formula; symmetry; case; method; remark; harmonic average of the effective mass of holes over crystal directions [m_0]
rhombohedral AgCsF6; No. 148; -; r2SCAN+rVV10+SOC; doubtful; 4.689
orthorhombic Au2BiK4P; No. 38; uniaxially strained by +1% along [100]; r2SCAN; doubtful; 1.182